Calculated properties

| Crystal | Symmetry | System | Functional | Mean distance from C to 3 O neighbours (for the defect's C) [Å] | Net spin moment [μB] |
|---|---|---|---|---|---|
| alpha-Al₂O₃ | R3̄c | pair made of a carbon-for-aluminum substitution and a gallium-for-aluminum substitution, charge state +3, C1 symmetry | r2SCAN meta-GGA | 1.297 | 2 |